{"compound": "Cu6ZnO8", "space_group": "Fm-3m", "method": "r2SCAN", "shear elastic modulus [GPa]": 36, "Young's modulus of elasticity [GPa]": 99}